DFT results

With r2SCAN meta-GGA, we obtain for Y₂ScSe₃ (Immm) a modulus of rigidity (G) of 38.7 GPa, a Young's modulus (Y) of 101 GPa, a Poisson's ratio of 0.30, a mass per unit volume of 5.59 g/cm^3, a modulus of hydrostatic compression of 84.8 GPa and a universal elastic anisotropy index of 3.2.